Computed values

## tetragonal Pt2Mg2Ca (space group I4/mmm)
r²SCAN results
basal-plane resistivity due to electron-phonon scattering at 300 K: 13.65 μΩ-cm
phonon-limited resistivity along the c axis at 300 K: 4.484 μΩ-cm
EPC constant λ: 0.229
electron MFP at 300 K: 18.13 nm